{"compound": "Ge4La2Pt3Ru", "space_group": "P-4m2, #115", "method": "r2SCAN", "interband ε2 (3 eV)": 10, "interband ε2 (5 eV)": 8.5}
{"compound": "Mn2RhV", "space_group": "P4/mmm, #123", "method": "r2SCAN", "interband ε2 (0.5 eV)": 17, "interband ε2 (0.75 eV)": 31, "interband ε2 (1 eV)": 26, "interband ε2 (1.25 eV)": 21, "interband ε2 (1.5 eV)": 18, "interband ε2 (2 eV)": 18}